Computed values

We ran HSE06 on Li on Al's site next to S on N's site in wurtzite AlN (P63mc) (charge +1, spin 1, about Cs symmetry, nucleus: N with 4 Al at 1.88 to 1.90 Å, 2.91 Å from the atom with the most spin, mean of 2 alike) and found that its isotropic part of the nitrogen-14 hyperfine tensor is 1.43 MHz, its dipolar hyperfine coupling T of ¹⁴N (A∥ = A_iso + 2T) is 1.22 MHz, its ¹⁴N nuclear quadrupole coupling constant is 0.12 MHz, its nuclear quadrupole coupling asymmetry η is 0.57, its Voronoi spin population of the atom is 0.041 electrons and its s-orbital spin population in the atom's PAW sphere is 0.002 electrons.